When orthorhombic LiMgFeO3 in Imm2 is calculated with LMBJ (remark: doubtful), the hole mass (harmonic mean over directions) is 1.907 m_e.
We ran vdW-DF2 on trigonal AgCuCl6 in P312 and found that its calculated band gap is 0.00 eV.
We ran BLYP on tetragonal BeCd4S5 in I-4 (+2.25% biaxial strain in the (001) plane, other dimensions held) and found that its calculated band gap is 1.42 eV.
We ran r2SCAN meta-GGA on tetragonal ZrVCu2Pb4 in P4mm and found that its volume is 21.4 Å³ per atom.
When Ga2B2N3Sb in P3m1 (on the lattice of Ga2B2N3As) is calculated with HSE06 hybrid DFT, the calculated band gap is 0.00 eV.
We ran r2SCAN meta-GGA on an isolated sheet of CdPb5O6 (remark: doubtful) and found that its ionization potential is 4.66 eV.
When Zr8Ir5RhPd2 in Cm is calculated with r2SCAN meta-GGA, the formation energy is -0.91 eV per atom.
We ran PET-MAD-S 1.6 (machine-learned potential) on K2PbSnGeTe4 in Cm and found that its volume is 35.0 Å³ per atom.
When tetragonal ReNi5Al in P4/mmm (on the lattice of MnNi5Al) is calculated with r2SCAN meta-GGA, the bulk modulus is 194 GPa.
When Sc3As2Se in P63/mmc is calculated with r2SCAN meta-GGA, the density is 4.866 g/cm³, the mean distance to the nearest neighbour is 2.706 Å, the lattice constant a is 3.869 Å, the lattice constant c is 19.14 Å and the mean distance from the Se site to its 6 nearest neighbours is 2.840 Å.
We ran DFT-LDA on orthorhombic V3AlN in Cmcm and found that its density of states within about 0.2 eV of the Fermi level is 0.872 states/eV per atom.
When SeO3 in Cmcm (at 4 GPa) is calculated with HSE06+D3, the calculated smallest direct gap is 3.889 eV.
We ran LDA+SOC on tetragonal Ti5Se4 in I4/m (at 7.5 GPa) and found that its density of states within about 0.2 eV of the Fermi level is 0.681 states/eV per atom.
We ran HSE06 hybrid DFT on rhombohedral NaScTi2O6 in R3 and found that its calculated smallest direct gap is 4.993 eV.
When cubic ordered Sn0.5Ge2.5N4 in F-43m (on the lattice of SnSi5N8) is calculated with DFT (PBEsol), the elastic constant C44 is 228.5 GPa, the Poisson's ratio (Hill average) is 0.330, the longitudinal speed of sound in a polycrystal is 8.950 km/s, the transverse speed of sound in a polycrystal is 4.510 km/s and the elastic Debye temperature is 721.8 K.
When Ni2VAl in Fm-3m is calculated with r2SCAN+SOC, the density of states within about 0.2 eV of the Fermi level is 0.813 states/eV per atom.
When hexagonal Ti3Se4 in P6_3/m is calculated with PET-OMat-S (machine-learned potential), the formation energy is -1.21 eV per atom.
When Li2C2N2SeS in Pm is calculated with PET-MAD-S 1.6 (machine-learned potential), the volume is 21.9 Å³ per atom.
We ran MN15 on tetragonal Ba2CuInO3S in P4/nmm (+3% shear strain between [110] and [001]) (remark: doubtful: the cells may differ in a second way, such as a distortion that only some of them made, so their differences needn't come from the stated change) and found that its calculated smallest direct gap is 3.372 eV.
When CdPb4Se3Te2 in Cm is calculated with DFT (PBEsol), the shear modulus (Hill average) is 22.70 GPa, the Young's modulus (Hill average) is 59.42 GPa, the Poisson's ratio (Hill average) is 0.308, the longitudinal speed of sound in a polycrystal is 3.162 km/s and the transverse speed of sound in a polycrystal is 1.664 km/s.
When hexagonal Hf3Pt2NiAl3 in P-62m (+2.4% uniaxial strain along [0001]) is calculated with HSEsol, the calculated band gap is 0.00 eV.
When orthorhombic Fe8Au in Immm (spins ferromagnetic) is calculated with DFT (PBEsol), the density of states within about 0.4 eV of the Fermi level is 0.915 states/eV per atom, the spin polarisation near the Fermi level is -13.33 % and the largest spin moment on one atom is 2.481 μB.
When monoclinic Zn2HgSe2Te in Cm is calculated with Stillinger-Weber (force field) (remark: without LO-TO splitting), the highest zone-center phonon frequency is 318 cm⁻¹.
When BaCu3InS4 in Ama2 is calculated with vdW-DF2 (remark: doubtful: it includes the strain energy of another functional's geometry), the formation energy is -0.82 eV per atom.
When trigonal SnHgS2 in P-3m1 is calculated with DFT (PBEsol) (remark: doubtful: the gap is so narrow that the bands may be crossed or inverted), the calculated smallest direct gap is 0.600 eV.
When Ba3SrTaNbO9 in P3m1 (+3% biaxial strain in the (0001) plane) is calculated with G0W0+BSE, the binding energy of the lowest direct exciton is 0.719 eV, the energy of the lowest bright exciton is 4.565 eV and the refractive index at 589 nm with excitons is 2.113.
When monoclinic As2Te5 in C2/m is calculated with optB88-vdW (remark: doubtful: it includes the strain energy of another functional's geometry), the formation energy is 0.06 eV per atom.
When orthorhombic V2MoO8 in Cmm2 is calculated with DFT (PBEsol), the hole mass (harmonic mean over directions) is 1.882 m_e.
When monoclinic Na5AuCl4 in C2/m is calculated with r2SCAN meta-GGA, the formation energy is -1.69 eV per atom.
When tetragonal ordered CoMoSi1.5Ge0.5 in P4mm is calculated with HSE06 hybrid DFT, the calculated band gap is 0.00 eV.
We ran DFT (PBEsol) on trigonal RuMo4Ni in P3m1 (at 7.5 GPa) and found that its volume is 14.0 Å³ per atom.
We ran optB88-vdW+SOC on tetragonal Ir5CoAl4 in P4/mmm and found that its density of states within about 0.2 eV of the Fermi level is 0.500 states/eV per atom, its largest spin moment on one atom is 1.875 μB and its largest orbital moment on one atom, in size is 0.047 μB.